Formula  Symmetry  Functional  Remark  Longitudinal speed of sound in a polycrystal [km/s]  Transverse speed of sound in a polycrystal [km/s]  Elastic Debye temperature [K]  observed
Sc3SnO  Pm-3m, cubic  MACE-MPA-0 (machine-learned potential)  -  5.812  3.163  399.4  -
Be3ZnCd2S4Se2  P1, triclinic  HSE06  -  5.324  2.893  358.7  -
B3N2As  C222, orthorhombic  GGA-PBEsol  -  10.78  6.848  1114  -
ordered RbKSe0.5S0.5  Pmn21, orthorhombic  HSE12s  -  3.282  1.805  184.0  -
ScPtBi  F-43m, cubic  r²SCAN  -  3.977  2.085  244.8  -
ZrWMo2  Fm-3m  MACE-MPA-0 (machine-learned potential)  -  5.664  2.576  335.6  -
Mg2PtAg  Fm-3m  PET-OMAD-S (machine-learned potential)  -  3.869  1.845  243.3  -
B2NP  Pmc21, orthorhombic  GGA-PBEsol  -  12.77  8.217  1312  -
ordered RbI0.5Cl0.5  Amm2, orthorhombic  GGA-PBEsol  -  2.448  1.324  127.0  -
BeMgCd2Te4  Cm, monoclinic  GGA-PBEsol  -  3.528  1.778  189.7  -
Na3AuO  Pm-3m, cubic  MACE-MPA-0 (machine-learned potential)  -  3.702  2.147  259.3  -
Sn3PbCl4I4  P1, triclinic  rVV10  doubtful: it relaxed to a cell whose proportions differ from the given one's by over 8%  2.339  1.021  104.6  -
ordered In0.25Ga0.75Sb0.25As0.75  Pm, monoclinic  MACE-MPA-0+D3(BJ) (machine-learned potential)  -  4.263  2.291  257.8  -
MgTe  F-43m, cubic  GGA-PBEsol  -  3.714  1.759  182.9  -
ordered Ta0.5Nb0.5  Fd-3m, cubic  MACE-MPA-0 (machine-learned potential)  -  4.000  1.233  158.8  Ta0.5Nb0.5 (alloy, Im-3m): Debye temperature = 261 K
HfTaNi4Si4  Cmmm  HSEsol  -  5.997  3.091  441.8  -